| Compound | Space group | Functional | Formation enthalpy [eV/atom] | experiment |
|---|---|---|---|---|
| BiSb2Te3 | P-3m1 | DFT-r2SCAN | -0.16 | - |
| 3R-Nb2CS2 | - | r2SCAN+rVV10 | -1.05 | - |
| Hf3Mn8Al | P3m1 | DFT-r2SCAN | -0.17 | - |
| La16VCu15Sb32 | I-42m | r2SCAN+rVV10 | -0.84 | - |
| Na2Zn3SnAs4 | Cm | DFT-r2SCAN | -0.41 | - |
| Zr6O | P-31m | DFT-r2SCAN | -0.86 | - |
| LaMg4Ge2 | P4_2/mnm | DFT-r2SCAN | -0.45 | - |
| HfCuGe | Pnma | DFT-r2SCAN | -0.53 | - |
| MnV15Si8O56 | R3 | DFT-r2SCAN | -2.53 | - |
| Hg3TeI4 | Cc | r2SCAN+rVV10 | -0.30 | - |
| Si15AsF64 | P-43m | rev-vdW-DF2 | -3.10 | - |
| arsenic triselenide (As2Se3) | P2_1/c | HSE06+D3 | -0.12 | formation enthalpy -102.5 kJ/mol (monoclinic, 298.15 K) |
| SrFe2(P2O7)2 | P-1 | DFT-HSE06 | -2.37 | - |
| Sc5Bi4Te | I4/m | r2SCAN+rVV10 | -0.96 | - |
| InSb2Se4 | R-3m | r2SCAN+rVV10 | -0.33 | - |
| strontium molybdate(IV) (SrMoO3) | C2/m | r2SCAN+U | -2.63 | SrMoO3 (Pm-3m): formation enthalpy -306 kcal/mol (298 K) |